Simulation summary

[rev-vdW-DF2] Rh(111) with adsorbed CF (remark: this method missed its lab check): formation energy w.r.t. CH₄(g) + HF(g) + H₂(g) = 1.08 eV
[DD-PBE0] Cl on O's site in amorphous In-Zn oxide (In:Zn = 2:1), at an O site originally bonded to In at 2.10 Å, In at 2.18 Å, In at 2.26 Å, In at 2.26 Å, Fermi level at the conduction band minimum, against ½Cl2 and ½O2 (remark: a learned potential made the glass; not checked against measurements; one site in one model; the ion has left its site, so it's more like an interstitial near a neutral vacancy): formation energy in charge state -1 = 2.47 eV
[optB88-vdW//rev-vdW-DF2] Sc(CH3NC(CH3)NCH2)(Me-amd)2 adsorbed on Al/Sc-terminated Al3Sc(111), Me-amd: N,N'-dimethylacetamidinate (remark: the same calculation in rev-vdW-DF2 missed its lab check): E_f (vs. Sc(s), CH₄(g), NH₃(g), H₂(g)) = 7.03 eV
[DD-PBE0] chlorine substituting for oxygen in amorphous gallium zinc oxide with Ga:Zn = 1:5, at an O site originally bonded to Ga at 1.82 Å, Zn at 1.94 Å, Zn at 2.07 Å, Zn at 2.11 Å, Fermi level at the conduction band minimum, against ½Cl2 and ½O2 (remark: a learned potential made the glass; not checked against measurements; one site in one model; the ion has left its site, so it's more like an interstitial near a neutral vacancy): formation energy in charge state -1 = 1.86 eV
[r²SCAN+rVV10//rev-vdW-DF2] Mo(HN(CH3)2)(NH) adsorbed on Mo/N-terminated β-Mo2N(001) (remark: the same calculation in rev-vdW-DF2 missed its lab check): E_f (vs. Mo(s), CH₄(g), NH₃(g), H₂(g)) = 1.43 eV
[rev-vdW-DF2] Ru(EtCp) adsorbed on Ru/Si-terminated CsCl-type RuSi(110) (remark: this method missed its lab check): energy of formation from Ru(s), CH₄(g) and H₂(g) = 6.28 eV
[HISS] F on O's site in amorphous In-Zn oxide (In:Zn = 5:1), at an O site originally bonded to In at 2.04 Å, In at 2.06 Å, In at 2.08 Å, Fermi level at the conduction band minimum, against ½F2 and ½O2 (remark: a learned potential made the glass; not checked against measurements; one site in one model; a lower form of another sort isn't counted): formation energy in charge state +1 = -1.19 eV
[rev-vdW-DF2] CH3C(C)CH3 adsorbed on Al-terminated γ-TiAl(110) (remark: this method missed its lab check): ΔE_f [CH₄(g)/H₂(g) reference] = 3.10 eV
[r2SCAN] interstitial O near the interface of amorphous Al2O3 on amorphous InGa3Zn2O8, 6.4 Å into the amorphous InGa3Zn2O8 from interface 2, bonded to 1 O at charge +2, bonded to 1 Ga + 2 In + 1 Zn at charge -2, Fermi level at the VBM of amorphous InGa3Zn2O8, against O2 molecules (remark: one site in one model; the defect moves or rebonds away from this site; not checked against measurements): defect formation energy in charge state 0 = 0.79 eV, defect formation energy in charge state -1 = 1.71 eV, defect formation energy in charge state -2 = 2.02 eV
[HISS] Al-site Zn near the a-Al₂O₃/a-InGaZn₄O₇ interface, 5.2 Å into the amorphous Al2O3 from interface 1, at a site bonded to 4 O, Fermi level at the VBM of amorphous InGaZn4O7, against hcp Zn and fcc Al (remark: one site in one model; a hybrid's energy for a metal is a doubtful reference; not checked against measurements): defect formation energy in charge state +1 = 4.39 eV, defect formation energy in charge state 0 = 6.05 eV, defect formation energy in charge state -1 = 7.25 eV
[r²SCAN+rVV10//rev-vdW-DF2] Ir(211) with adsorbed Ir(CH₂CHCH₂)₂(CH₂CCH₂) (remark: the same calculation in rev-vdW-DF2 missed its lab check): energy of formation from Ir(s), CH₄(g) and H₂(g) = 5.58 eV
[RPBE//rev-vdW-DF2] adsorbed SiH₂ on CoSi(100) (mixed Co/Si termination, 12.8 Si/nm² preadsorbed), 1.17 nm² cell (remark: the same calculation in rev-vdW-DF2 missed its lab check on clean surfaces): ΔE_f [SiH₄(g)/H₂(g) reference] = -0.05 eV, ΔΔE_ads vs. clean surface (positive = weaker binding) = 0.43 eV
[PBEsol] adatom in the Mo/bcc-Mo(211) system, ideal cut (remark: not checked against measurements): formation energy E_f, bulk reference = 1.03 eV
[r²SCAN+rVV10//rev-vdW-DF2] Al(CH3CH(CH2)CH3)(CH2CHCH2) adsorbed on Al/Ir-terminated IrAl(110) (remark: the same calculation in rev-vdW-DF2 missed its lab check): energy of formation from Al(s), CH₄(g) and H₂(g) = 3.27 eV
[r²SCAN+rVV10//rev-vdW-DF2] Ni(tmeda)(C2H4)Cl adsorbed on Ni(111), tmeda: tetramethylethylenediamine (remark: the same calculation in rev-vdW-DF2 missed its lab check; some starts fell apart, so it may be short-lived): formation energy relative to Ni(s), CH₄(g), NH₃(g), HCl(g) and H₂(g) = 5.72 eV
[HSE06] O vacancy near an interface of the Hf₀.₅Zr₀.₅O₂/SiO₂/Si(001) stack, 0.1 Å into the amorphous Hf0.5Zr0.5O2 from interface 3, the second interface of SiO2 with Hf0.5Zr0.5O2, at a site bonded to 1 Si + 1 Zr, Fermi level at the VBM of Si, against O2 molecules (remark: one site in one model; not checked against measurements): defect formation energy in charge state +1 = 6.75 eV, defect formation energy in charge state 0 = 5.76 eV
[optB88-vdW//rev-vdW-DF2] CHC(CH)CH adsorbed on Si-terminated hexagonal MoSi2(10-11) (remark: the same calculation in rev-vdW-DF2 missed its lab check): ΔE_f [CH₄(g)/H₂(g) reference] = 3.98 eV
[optB88-vdW//rev-vdW-DF2] atomic Ru adsorbed on Ru(0001) precovered with 15.7 Si per nm², 1.02 nm² cell (remark: the same calculation in rev-vdW-DF2 missed its lab check on clean surfaces; the layer is metastable): E_f vs. bulk Ru = 0.39 eV, ΔΔE_ads vs. clean surface (positive = weaker binding) = -0.87 eV
[r2SCAN] F on O's site in amorphous InGaZnO4 of low density (5.53 g/cm³), at an O site originally bonded to In at 2.13 Å, In at 2.16 Å, In at 2.22 Å, In at 2.34 Å, Fermi level at the conduction band minimum, against ½F2 and ½O2 (remark: a learned potential made the glass; not checked against measurements; one site in one model): formation energy in charge state +1 = -0.86 eV
[HISS] O vacancy in the near-interface region of crystalline monoclinic HfO₂(001) on amorphous SiO₂, 6.2 Å into the amorphous SiO2 from interface 2, at a site bonded to 2 Si, Fermi level at the VBM of monoclinic HfO2, against O2 molecules (remark: one site in one model; includes a wider rearrangement of the stack; not converged with the cell's size; not checked against measurements): defect formation energy in charge state +2 = -0.76 eV
[r2SCAN] molybdenum carbide MoC (#187), neutral Mo-site vacancy (remark: not checked against measurements): formation energy relative to bulk Mo = 5.99 eV
[r2SCAN] RuTi (Pm-3m), neutral Ru vacancy, rich limits set by the pure elements or spontaneous vacancies, ignoring other compounds (remark: not checked against measurements): E_f (Ru-rich) = 2.89 eV, E_f (Ti-rich) = 1.19 eV
[HSE06 (relaxed in HSE06)] N on O's site in amorphous In-Ga-Zn oxide (In:Ga:Zn = 1:4:1), at an O site originally bonded to Ga at 1.80 Å, Ga at 1.81 Å, Ga at 2.03 Å, Fermi level at the conduction band minimum, against ½N2 and ½O2 (remark: a learned potential made the glass; not checked against measurements, and a related check on crystals missed; one site in one model): formation energy in charge state 0 = 4.71 eV, formation energy in charge state -1 = 4.09 eV
[DD-PBE0] N on O's site in amorphous In-Zn oxide (In:Zn = 1:1), at an O site originally bonded to Zn at 1.95 Å, In at 2.05 Å, In at 2.11 Å, Fermi level at the conduction band minimum, against ½N2 and ½O2 (remark: a learned potential made the glass; not checked against measurements, and a related check on crystals missed; a single hole may be bound too weakly; one site in one model): formation energy in charge state 0 = 4.59 eV